{"compound": "Ir4Pt4Cu3Ni3 intermetallic", "space_group": "P1, No. 1", "method": "DFT (LDA)", "remark": "doubtful: it includes the strain energy of another functional's geometry", "energy of mixing from Ir2Pt2Cu3 and Ir2Pt2Ni3 in the C2/m structure [meV/atom]": 1.538}
{"compound": "Ir4Pt4CuNi5", "space_group": "P-1", "method": "HISS", "remark": "doubtful: it includes the strain energy of another functional's geometry", "energy of mixing from Ir2Pt2Cu3 and Ir2Pt2Ni3 in the C2/m structure [meV/atom]": 19.34}
{"compound": "Ir4Pt4Cu5Ni intermetallic", "space_group": "P1, No. 1", "method": "DFT-HSE06", "remark": "doubtful: it includes the strain energy of another functional's geometry", "energy of mixing from Ir2Pt2Cu3 and Ir2Pt2Ni3 in the C2/m structure [meV/atom]": 41.92}